Relaxed structures from a DFT study of these cases:
- a Ga dangling bond (backed by three N) with Ge in place of the Ga near the interface of SiO2 on the polar faces of Al0.25Ga0.75N
- a Ga dangling bond (backed by three N) near the interface of SiO2 on the polar faces of Al0.25Ga0.75N

They can include metastable forms and reference structures, such as a clean host or a free molecule. Learned potentials proposed many of the starting structures, and made any amorphous part.

A periodic cell (Al20Ga58GeH5N75O73Si33, charge +1, net moment 1 μB), relaxed in r2SCAN:
265
Lattice="11.4786 0 0 -0.4415 11.4701 0 0.8757 -0.6175 24.9292" pbc="T T T"
N 8.499 7.172 0.49
N 2.301 8.835 0.453
N 4.627 11.063 0.59
N 9.408 4.153 0.696
N 3.297 5.715 0.735
N 0.164 6.443 0.718
N 5.425 7.931 0.695
N 6.244 4.892 0.756
N 7.79 10.321 0.846
N 1.887 0.414 0.871
N 10.379 1.129 0.937
N 7.23 1.901 0.874
N 1.039 3.392 0.86
N 10.761 9.563 0.851
N 4.138 2.695 0.961
Ga 10.296 7.712 1.233
Ga 4.098 9.3 1.215
Ga 6.797 0.081 1.348
Ga 3.75 0.846 1.311
Ga 11.159 4.697 1.345
Ga 8.035 5.405 1.254
Ga 1.924 7.032 1.272
Ga 7.225 8.512 1.305
Al 1.059 10.065 1.284
Ga 9.02 2.389 1.41
Ga 2.791 3.972 1.435
Al 5.024 6.173 1.382
Al 9.49 10.852 1.439
Al 0.599 1.653 1.461
Ga 5.916 3.168 1.504
N 10.283 7.726 3.22
N 4.115 9.23 3.229
N 1.11 9.988 3.208
N 6.784 0.09 3.307
N 3.735 0.857 3.294
N 0.636 1.646 3.33
N 11.179 4.693 3.297
N 8.044 5.453 3.252
N 5.015 6.222 3.289
N 1.98 7.018 3.268
N 7.169 8.487 3.262
N 9.454 10.797 3.317
N 8.984 2.407 3.36
N 5.919 3.208 3.422
N 2.816 4 3.376
Ga 1.959 0.331 3.88
Ga 10.334 1.125 3.932
Ga 4.132 2.655 3.945
Ga 1.038 3.437 3.949
Ga 9.4 4.214 3.926
Al 6.33 4.98 3.921
Al 3.271 5.755 3.909
Ga 0.172 6.487 3.874
Ga 8.524 7.227 3.893
Al 5.434 7.994 3.864
Al 2.392 8.766 3.885
Ga 10.792 9.505 3.864
Ga 7.671 10.276 3.915
Ga 4.583 11.024 3.917
Ga 7.22 1.874 3.968
N 1.951 0.347 5.837
N 6.338 4.98 5.827
N 3.244 5.765 5.823
N 5.428 8.035 5.786
N 2.416 8.747 5.822
N 10.79 9.52 5.821
N 10.334 1.118 5.876
N 7.204 1.845 5.913
N 4.128 2.655 5.897
N 1.005 3.449 5.891
N 9.455 4.221 5.884
N 0.197 6.459 5.862
N 8.537 7.254 5.856
N 7.637 10.316 5.881
N 4.611 11.015 5.895
Ga 2.794 3.965 6.438
Al 1.936 6.994 6.42
Al 6.78 0.093 6.484
Ga 3.713 0.845 6.479
Ga 0.63 1.626 6.474
Ga 8.995 2.403 6.455
Ga 5.913 3.192 6.485
Al 11.195 4.706 6.452
Ga 8.095 5.472 6.516
Ga 5.027 6.258 6.493
Ga 10.316 7.753 6.461
Ga 7.19 8.515 6.495
Al 4.154 9.263 6.453
Ga 1.069 10.038 6.461
Ga 9.445 10.785 6.45
N 1.942 6.971 8.338
N 6.779 0.114 8.388
N 0.671 1.589 8.438
N 8.994 2.391 8.382
N 2.825 3.929 8.393
N 11.204 4.676 8.352
N 10.295 7.782 8.418
N 4.194 9.24 8.376
N 1.087 10.105 8.438
N 9.46 10.776 8.396
N 3.691 0.899 8.452
N 5.877 3.234 8.458
N 8.054 5.453 8.479
N 5.074 6.254 8.511
N 7.149 8.489 8.47
Al 4.13 2.686 8.919
Ga 0.129 6.476 8.949
Ga 2.399 8.772 8.927
Ga 10.324 1.109 8.978
Ga 7.226 1.914 9.018
Ga 1.05 3.402 9.005
Ga 9.431 4.17 9.015
Ga 3.286 5.699 8.987
Ga 7.679 10.289 9.004
Ga 4.581 11.051 9.027
Al 1.978 0.375 9.063
Al 6.34 4.959 9.13
Ga 8.532 7.253 9.107
Ga 10.798 9.548 9.087
Al 5.44 8.019 9.15
N 4.068 2.769 10.793
N 10.331 1.135 10.888
N 9.466 4.104 10.93
N 0.167 6.494 10.881
N 2.387 8.68 10.87
N 7.716 10.301 10.927
N 2.019 0.4 11.022
N 7.268 1.927 10.976
N 1.064 3.334 11.022
N 3.202 5.684 11.036
N 4.552 11.036 11.022
N 6.338 4.938 11.099
N 8.553 7.257 11.054
N 10.853 9.591 11.095
Al 1.881 6.962 11.202
N 5.355 8.08 11.155
Ga 6.817 0.119 11.523
Ga 11.199 4.701 11.54
Ga 3.828 0.996 11.551
Al 0.572 1.52 11.588
Al 9.041 2.375 11.565
Ga 5.863 3.098 11.589
Ge 2.782 3.903 11.626
Ga 1.204 10.053 11.614
Ga 9.453 10.842 11.556
Ga 8.192 5.42 11.656
Ga 7.239 8.555 11.698
Al 3.962 9.347 11.666
Ga 5.027 6.229 11.812
Ga 10.343 7.76 11.76
O 5.046 1.963 12.995
O 2.652 9.803 13.102
O 11.724 0.958 13.205
O 6.953 -0.024 13.296
O 9.32 2.134 13.255
O 11.425 5.112 13.284
H 10.555 7.849 13.274
O 8.729 5.252 13.363
O 7.501 8.936 13.469
O 4.974 5.973 13.617
O 9.088 11.039 13.745
Si 10.297 1.081 13.978
Si 7.491 10.433 14.056
Si 10.103 5.226 14.201
O 3.268 7.695 14.497
Si 5.164 2.273 14.617
O 6.36 3.393 14.733
Si 2.995 9.277 14.661
Si 4.094 6.348 14.922
O 4.402 10.017 14.876
O 3.668 2.763 15.009
O 2.913 5.24 15.145
O 10.139 3.986 15.224
O 10.106 6.541 15.175
O 5.512 1.013 15.547
O 10.611 1.446 15.515
O 6.896 10.517 15.57
O 1.125 3.23 15.694
Si 2.65 3.767 15.778
O 7.737 5.588 15.846
O 1.901 9.508 15.82
Si 5.335 10.917 15.85
Si 11.04 2.943 16.034
Si 7.102 4.075 16.03
O 4.966 6.578 16.304
Si 8.934 6.661 16.271
O 8.632 8.261 16.494
O 10.928 9.634 16.628
O 8.104 3.006 16.713
O 5.891 4.282 17.09
Si 0.968 9.367 17.165
O 3.018 3.812 17.324
Si 9.477 9.38 17.333
O 4.825 10.55 17.326
O 10.582 3.058 17.591
Si 5.551 5.77 17.634
O 8.629 10.741 17.603
O 9.437 6.16 17.727
O 1.067 7.905 17.901
Si 9.016 2.96 18.07
O 1.438 10.511 18.233
O 6.887 6.292 18.441
Si 3.12 4.596 18.718
O 4.37 5.633 18.717
O 9.871 8.892 18.831
Si 8.458 0.014 18.934
O 8.819 1.578 18.856
O 1.803 5.507 18.94
Si 8.388 5.778 18.906
Si 4.906 10.976 18.89
O 8.512 4.162 19.048
O 6.886 -0.139 19.119
O 4.486 0.866 19.109
Si 1.36 7.031 19.265
Si 1.678 -0.399 19.761
O 3.377 3.401 19.758
O 4.425 9.692 19.773
O 2.1 1.148 19.968
O 2.583 7.77 20.018
Si 3.581 1.831 20.068
O 11.546 6.853 20.247
Si 9.942 9.824 20.17
O 8.645 10.768 20.246
O 11.178 10.855 20.164
O 8.867 6.492 20.268
Si 3.251 9.07 20.712
O 2.126 10.228 20.812
Si 10.161 7.106 21.038
O 10.032 8.701 21.308
O 4.343 1.896 21.488
O 5.785 -0.259 22.075
O 3.641 8.635 22.234
O 10.085 6.441 22.546
Si 5.252 1.161 22.584
O 5.349 4.171 23.249
O 6.147 8.636 23.167
O 11.484 4.278 23.294
O 1.546 7.316 23.256
O 6.457 1.93 23.362
O 10.202 1.911 23.393
O 8.786 4.103 23.396
O 2.756 4.7 23.356
O 7.397 6.249 23.402
O 1.556 0.879 23.505
Ga 6.024 10.378 23.516
O 8.212 -0.566 23.569
O 4.683 6.602 23.55
O 8.741 8.323 23.572
Si 2.702 8.375 23.55
O 10.348 10.343 23.619
O 4.138 0.662 23.734
Ga 7.024 3.71 23.728
Ga 1.194 5.573 23.687
Si 8.957 6.734 23.674
O 2.023 9.865 23.673
Si 10.215 3.457 23.804
Si 6.152 7.234 23.844
Ga 11.289 0.587 23.88
Si 4.207 5.07 23.859
Si 2.729 -0.053 24.036
Si 8.874 9.852 23.998
H 8.071 1.258 24.777
H 1.945 2.765 24.763
H 11.581 9.038 24.758
H 5.103 2.121 24.876

A periodic cell (Al20Ga58GeH5N75O73Si33), relaxed in r2SCAN:
265
Lattice="11.4786 0 0 -0.4415 11.4701 0 0.8757 -0.6175 24.9292" pbc="T T T"
N 2.296 8.833 0.445
N 8.493 7.17 0.488
N 4.622 11.058 0.585
N 9.402 4.15 0.686
N 6.239 4.888 0.746
N 3.292 5.711 0.724
N 0.158 6.44 0.708
N 5.42 7.926 0.687
N 1.032 3.388 0.849
N 10.754 9.56 0.843
N 7.784 10.319 0.84
N 1.879 0.41 0.862
N 10.372 1.126 0.928
N 7.225 1.898 0.867
N 4.133 2.691 0.952
Ga 10.291 7.708 1.233
Ga 4.092 9.295 1.216
Ga 6.792 0.078 1.349
Ga 3.744 0.843 1.31
Ga 11.153 4.694 1.341
Ga 8.03 5.4 1.255
Ga 1.918 7.027 1.27
Ga 7.219 8.509 1.306
Al 1.052 10.061 1.283
Ga 9.013 2.386 1.408
Ga 2.785 3.968 1.429
Al 5.019 6.168 1.378
Al 9.484 10.85 1.438
Al 0.593 1.65 1.457
Ga 5.91 3.164 1.5
N 8.037 5.447 3.244
N 10.276 7.72 3.213
N 4.108 9.225 3.221
N 1.104 9.983 3.2
N 6.777 0.086 3.301
N 3.728 0.852 3.284
N 0.629 1.642 3.321
N 11.172 4.688 3.287
N 5.009 6.217 3.279
N 1.974 7.013 3.257
N 7.162 8.483 3.257
N 9.447 10.793 3.311
N 8.977 2.403 3.352
N 5.912 3.204 3.412
N 2.809 3.995 3.362
Ga 1.952 0.327 3.88
Ga 10.328 1.122 3.934
Ga 4.124 2.651 3.946
Ga 1.032 3.433 3.948
Ga 9.394 4.209 3.928
Al 6.322 4.975 3.923
Al 3.264 5.748 3.908
Ga 0.166 6.48 3.876
Ga 8.517 7.221 3.894
Al 5.426 7.987 3.866
Al 2.384 8.76 3.883
Ga 10.785 9.5 3.865
Ga 7.664 10.272 3.917
Ga 4.575 11.019 3.918
Ga 7.212 1.871 3.969
N 1.942 0.341 5.827
N 6.329 4.974 5.82
N 3.236 5.758 5.811
N 8.528 7.247 5.849
N 5.418 8.027 5.78
N 2.408 8.739 5.812
N 10.78 9.513 5.814
N 10.325 1.113 5.869
N 7.195 1.839 5.906
N 4.119 2.649 5.885
N 0.998 3.445 5.879
N 9.448 4.215 5.876
N 0.19 6.451 5.852
N 7.628 10.31 5.876
N 4.603 11.009 5.886
Al 1.932 6.983 6.425
Al 6.77 0.087 6.485
Ga 3.704 0.843 6.483
Ga 0.623 1.625 6.48
Ga 8.986 2.398 6.459
Ga 5.9 3.187 6.492
Ga 2.785 3.96 6.453
Al 11.19 4.697 6.459
Ga 8.085 5.464 6.519
Ga 5.013 6.247 6.506
Ga 10.309 7.744 6.461
Ga 7.18 8.507 6.498
Al 4.145 9.256 6.453
Ga 1.062 10.032 6.459
Ga 9.437 10.781 6.452
N 11.197 4.667 8.346
N 1.936 6.959 8.328
N 6.767 0.107 8.382
N 3.678 0.89 8.441
N 0.661 1.583 8.426
N 8.984 2.386 8.379
N 5.868 3.228 8.449
N 2.818 3.921 8.385
N 10.285 7.773 8.411
N 4.184 9.233 8.369
N 1.075 10.095 8.426
N 9.447 10.77 8.39
N 8.044 5.444 8.473
N 5.064 6.245 8.503
N 7.14 8.482 8.465
Ga 0.126 6.465 8.947
Ga 2.387 8.757 8.922
Ga 10.319 1.107 8.978
Ga 7.214 1.91 9.024
Al 4.115 2.684 8.951
Ga 9.428 4.166 9.021
Ga 3.278 5.674 9.045
Ga 7.666 10.283 9.005
Ga 4.567 11.045 9.029
Al 1.965 0.369 9.054
Ga 1.056 3.397 9.055
Al 6.328 4.952 9.134
Ga 8.522 7.242 9.107
Ga 10.787 9.538 9.079
Al 5.427 8.008 9.152
N 4.067 2.748 10.791
N 10.313 1.124 10.884
N 9.448 4.103 10.934
N 0.161 6.49 10.873
N 2.37 8.682 10.86
N 7.701 10.292 10.925
N 1.998 0.388 11.005
N 7.261 1.918 10.976
N 1.039 3.32 11.008
N 3.201 5.694 11.032
N 8.544 7.245 11.05
N 4.539 11.026 11.019
N 6.325 4.932 11.094
N 5.349 8.078 11.146
N 10.836 9.579 11.081
Al 1.885 6.947 11.191
Ga 6.8 0.116 11.525
Ga 3.81 1.005 11.512
Ga 11.212 4.674 11.524
Ga 9.443 10.834 11.538
Al 0.564 1.539 11.572
Al 9.028 2.37 11.561
Ga 5.823 3.084 11.571
Ga 1.188 10.049 11.585
Ga 8.17 5.408 11.66
Ga 10.339 7.741 11.748
Ga 7.225 8.54 11.691
Al 3.951 9.337 11.658
Ga 4.982 6.211 11.796
Ge 2.768 3.87 11.93
O 5.08 1.957 13.019
O 2.669 9.766 13.107
O 11.719 0.953 13.188
O 6.95 -0.061 13.296
O 9.311 2.128 13.254
O 11.394 5.131 13.268
H 10.544 7.855 13.262
O 8.695 5.253 13.377
O 7.525 8.914 13.462
O 5.007 6.042 13.624
O 9.092 11.032 13.747
Si 10.298 1.077 13.965
Si 7.504 10.41 14.046
Si 10.084 5.232 14.189
Si 5.195 2.266 14.629
O 3.267 7.695 14.584
Si 3.003 9.279 14.673
O 6.373 3.406 14.758
Si 4.132 6.357 14.94
O 4.4 10.034 14.901
O 3.71 2.72 15.09
O 10.144 3.996 15.224
O 2.98 5.228 15.185
O 10.096 6.547 15.173
O 10.623 1.453 15.502
O 5.586 1.015 15.564
O 6.92 10.483 15.567
O 1.143 3.238 15.673
Si 2.679 3.752 15.785
O 1.893 9.539 15.82
O 7.745 5.587 15.882
Si 5.369 10.914 15.852
Si 11.059 2.95 16.012
Si 7.113 4.071 16.053
O 5.017 6.582 16.321
Si 8.942 6.664 16.281
O 8.633 8.263 16.512
O 10.923 9.649 16.641
O 8.123 3.004 16.731
O 5.912 4.272 17.128
Si 0.969 9.384 17.162
Si 9.473 9.387 17.345
O 4.876 10.554 17.341
O 2.987 3.799 17.35
O 10.612 3.06 17.578
Si 5.573 5.768 17.65
O 8.619 10.743 17.623
O 9.456 6.174 17.739
O 1.069 7.922 17.904
Si 9.053 2.963 18.071
O 1.439 10.523 18.238
O 6.904 6.285 18.474
Si 3.124 4.603 18.723
O 4.375 5.639 18.718
O 9.874 8.902 18.843
O 8.863 1.585 18.871
Si 8.412 5.779 18.916
Si 4.925 10.996 18.896
Si 8.469 0.031 18.954
O 1.813 5.525 18.955
O 4.483 0.876 19.101
O 8.556 4.165 19.057
O 6.895 -0.091 19.158
Si 1.371 7.05 19.266
Si 1.686 -0.384 19.762
O 3.388 3.419 19.777
O 4.444 9.711 19.782
O 2.101 1.166 19.966
O 2.594 7.796 20.012
Si 3.585 1.844 20.064
Si 9.951 9.832 20.181
O 11.188 10.862 20.177
O 8.887 6.495 20.28
O 11.563 6.871 20.258
O 8.656 10.777 20.264
Si 3.265 9.09 20.713
O 2.144 10.252 20.813
Si 10.176 7.114 21.049
O 10.043 8.708 21.319
O 4.351 1.893 21.483
O 5.784 -0.266 22.078
O 3.645 8.643 22.235
Si 5.252 1.156 22.582
O 10.097 6.447 22.555
O 5.346 4.168 23.24
O 1.549 7.312 23.242
O 6.15 8.632 23.159
O 11.482 4.273 23.284
O 2.753 4.699 23.344
O 6.456 1.926 23.358
O 10.201 1.909 23.38
O 8.782 4.098 23.382
O 7.399 6.247 23.396
O 1.55 0.875 23.492
O 4.684 6.598 23.539
Si 2.7 8.375 23.547
Ga 6.02 10.371 23.521
O 8.207 -0.569 23.561
O 8.738 8.322 23.566
O 10.342 10.343 23.61
O 4.131 0.66 23.726
Ga 7.021 3.707 23.726
Ga 1.19 5.57 23.681
Si 8.957 6.735 23.675
O 2.015 9.863 23.663
Si 10.211 3.454 23.796
Si 6.151 7.231 23.839
Ga 11.284 0.586 23.877
Si 4.204 5.067 23.851
Si 2.722 -0.056 24.029
Si 8.869 9.851 23.995
H 8.064 1.252 24.77
H 1.937 2.761 24.752
H 11.575 9.035 24.751
H 5.096 2.116 24.867

A periodic cell (Al20Ga58GeH5N75O73Si33, charge -1, net moment 1 μB), relaxed in r2SCAN:
265
Lattice="11.4786 0 0 -0.4415 11.4701 0 0.8757 -0.6175 24.9292" pbc="T T T"
N 2.263 8.837 0.416
N 8.459 7.178 0.483
N 4.584 11.054 0.556
N 9.363 4.153 0.654
N 6.208 4.89 0.717
N 3.261 5.714 0.687
N 0.121 6.442 0.668
N 5.391 7.924 0.656
N 1.836 0.409 0.835
N 7.185 1.898 0.838
N 0.995 3.39 0.815
N 10.717 9.558 0.813
N 7.744 10.316 0.809
N 10.334 1.132 0.902
N 4.094 2.694 0.926
Ga 7.994 5.402 1.238
Ga 1.882 7.025 1.237
Ga 10.257 7.708 1.214
Ga 4.058 9.29 1.191
Ga 6.753 0.08 1.324
Ga 3.703 0.844 1.28
Ga 11.115 4.695 1.309
Ga 7.18 8.51 1.291
Al 1.012 10.06 1.257
Al 0.554 1.653 1.433
Ga 8.97 2.389 1.381
Ga 2.746 3.972 1.399
Al 4.983 6.168 1.352
Al 9.445 10.85 1.404
Ga 5.871 3.165 1.475
N 3.681 0.849 3.249
N 7.989 5.441 3.218
N 4.964 6.211 3.25
N 1.93 7.005 3.221
N 10.231 7.713 3.184
N 7.113 8.479 3.232
N 4.063 9.217 3.186
N 1.057 9.977 3.169
N 6.728 0.085 3.268
N 0.583 1.643 3.292
N 8.925 2.403 3.319
N 2.764 3.994 3.326
N 11.125 4.685 3.25
N 9.397 10.79 3.273
N 5.864 3.202 3.382
Al 5.377 7.98 3.846
Ga 10.733 9.496 3.833
Ga 1.905 0.324 3.852
Ga 10.277 1.121 3.897
Ga 7.16 1.87 3.949
Ga 4.077 2.649 3.921
Ga 0.989 3.436 3.923
Ga 9.349 4.205 3.904
Al 6.273 4.968 3.907
Al 3.219 5.74 3.887
Ga 0.121 6.473 3.851
Ga 8.468 7.215 3.869
Al 2.338 8.751 3.852
Ga 7.612 10.27 3.89
Ga 4.526 11.015 3.89
N 1.884 0.332 5.79
N 10.261 1.11 5.822
N 0.95 3.446 5.847
N 9.396 4.21 5.845
N 6.272 4.96 5.798
N 3.185 5.743 5.784
N 0.139 6.44 5.817
N 8.467 7.232 5.814
N 5.361 8.015 5.752
N 2.354 8.724 5.771
N 10.713 9.502 5.774
N 7.561 10.302 5.837
N 4.543 10.998 5.845
N 7.134 1.833 5.879
N 4.063 2.643 5.851
Ga 0.558 1.625 6.432
Ga 8.925 2.394 6.435
Al 11.136 4.688 6.441
Al 1.881 6.968 6.401
Ga 10.248 7.724 6.422
Al 4.088 9.248 6.43
Ga 1.001 10.014 6.411
Ga 9.368 10.78 6.407
Al 6.702 0.079 6.463
Ga 3.651 0.837 6.458
Ga 5.835 3.176 6.493
Ga 2.739 3.947 6.454
Ga 8.027 5.45 6.502
Ga 4.957 6.235 6.496
Ga 7.122 8.497 6.472
N 6.684 0.096 8.347
N 8.92 2.384 8.346
N 11.137 4.657 8.323
N 1.881 6.94 8.295
N 4.119 9.22 8.334
N 9.357 10.771 8.333
N 3.61 0.878 8.393
N 0.58 1.587 8.359
N 5.798 3.211 8.444
N 2.772 3.901 8.385
N 7.982 5.423 8.448
N 10.211 7.737 8.359
N 7.08 8.467 8.428
N 0.992 10.062 8.364
N 5.006 6.228 8.481
Ga 10.25 1.1 8.941
Ga 0.074 6.455 8.926
Ga 2.329 8.738 8.886
Al 1.883 0.362 8.957
Ga 7.151 1.889 9.007
Al 4.051 2.644 9
Ga 1 3.384 9.034
Ga 9.369 4.155 9.016
Ga 10.672 9.514 8.983
Ga 7.577 10.279 8.977
Al 6.268 4.937 9.135
Ga 3.223 5.662 9.058
Ga 8.452 7.219 9.085
Al 5.366 7.996 9.13
Ga 4.48 11.038 9.052
N 1.823 0.342 10.83
N 10.231 1.115 10.842
N 4.018 2.676 10.838
N 11.586 6.482 10.844
N 2.28 8.696 10.832
N 7.216 1.893 10.934
N 9.397 4.095 10.932
N 7.606 10.287 10.888
N 0.985 3.298 10.979
N 3.154 5.706 11.038
N 8.476 7.218 11.022
N 10.67 9.532 10.968
N 4.446 10.993 11.005
N 6.285 4.93 11.09
N 5.304 8.051 11.091
Al 1.826 6.949 11.218
Ga 0.995 10.038 11.262
Ga 6.682 0.112 11.511
Al 0.499 1.512 11.497
Al 8.963 2.352 11.543
Ga 11.177 4.659 11.508
Ga 9.34 10.831 11.487
Ga 5.788 3.075 11.567
Ga 3.612 0.915 11.728
Ga 8.128 5.396 11.688
Ga 10.257 7.718 11.707
Ga 7.159 8.53 11.652
Al 3.911 9.286 11.683
Ga 4.938 6.214 11.794
Ge 2.741 3.793 11.942
O 11.689 0.952 13.12
O 5.409 2.192 13.134
O 9.284 2.138 13.24
O 11.42 5.162 13.236
H 10.496 7.869 13.212
O 2.994 9.269 13.221
O 6.904 -0.118 13.272
O 8.738 5.308 13.4
O 7.538 8.891 13.415
O 5.012 6.225 13.632
O 9.075 11.039 13.681
Si 10.292 1.084 13.919
Si 7.502 10.387 13.999
Si 10.137 5.256 14.197
Si 5.399 2.387 14.72
Si 3.183 9.234 14.838
O 6.481 3.586 14.976
Si 4.322 6.335 15.084
O 4.359 10.3 15.059
O 3.87 2.715 15.169
O 10.263 4.006 15.221
O 3.123 5.223 15.191
O 10.196 6.555 15.21
O 3.589 7.753 15.275
O 10.688 1.46 15.446
O 6.997 10.465 15.543
O 1.278 3.222 15.648
O 5.868 1.148 15.65
Si 2.81 3.752 15.793
O 1.887 9.557 15.79
Si 5.503 11.031 15.912
Si 11.188 2.935 15.969
O 7.951 5.531 16.08
Si 7.307 4.032 16.274
O 5.327 6.293 16.392
Si 9.104 6.665 16.38
O 8.713 8.249 16.584
O 10.941 9.712 16.705
O 8.344 2.912 16.809
Si 1.011 9.429 17.15
O 3.104 3.847 17.367
Si 9.507 9.403 17.415
O 5.137 10.659 17.437
O 6.221 4.134 17.486
O 10.827 3.017 17.565
O 8.601 10.722 17.728
Si 5.791 5.656 17.823
O 9.67 6.238 17.842
O 1.101 7.982 17.935
Si 9.296 2.921 18.13
O 1.508 10.572 18.219
O 7.098 6.258 18.632
Si 3.226 4.649 18.74
O 4.522 5.63 18.815
O 1.934 5.601 18.93
O 9.928 8.903 18.906
Si 5.502 -0.372 18.98
O 9.126 1.566 18.982
Si 8.628 5.768 18.996
Si 8.567 0.06 19.077
O 4.543 0.934 19.134
O 8.833 4.155 19.094
O 6.994 0.097 19.347
Si 1.474 7.11 19.271
Si 1.749 -0.342 19.738
O 3.412 3.465 19.81
O 4.562 9.786 19.825
O 2.132 1.215 19.94
O 2.711 7.87 19.982
Si 3.612 1.891 20.073
Si 10.046 9.832 20.236
O 11.259 10.885 20.175
O 11.721 6.883 20.33
O 9.065 6.467 20.38
O 8.733 10.749 20.368
Si 3.353 9.161 20.713
O 2.227 10.319 20.794
Si 10.339 7.126 21.126
O 10.211 8.72 21.377
O 4.337 1.926 21.513
O 5.761 -0.252 22.078
O 3.664 8.695 22.249
Si 5.231 1.164 22.594
O 10.203 6.477 22.647
O 6.161 8.629 23.127
O 5.33 4.175 23.207
O 1.559 7.306 23.194
O 8.765 4.105 23.339
O 11.483 4.232 23.261
O 2.733 4.71 23.305
O 6.434 1.932 23.371
O 10.156 1.905 23.352
O 7.409 6.255 23.371
O 8.174 -0.564 23.538
O 1.518 0.88 23.461
O 4.68 6.6 23.5
O 8.735 8.33 23.521
Si 2.682 8.389 23.524
Ga 5.99 10.361 23.508
Ga 1.16 5.571 23.644
O 1.964 9.863 23.635
O 10.31 10.356 23.599
O 4.099 0.652 23.719
Ga 7.004 3.719 23.705
Si 8.965 6.749 23.672
Si 10.185 3.451 23.767
Si 4.184 5.073 23.814
Si 6.147 7.228 23.807
Ga 11.253 0.597 23.854
Si 2.682 -0.057 24.005
Si 8.836 9.856 23.969
H 8.02 1.254 24.741
H 1.898 2.761 24.719
H 11.539 9.031 24.721
H 5.065 2.126 24.843
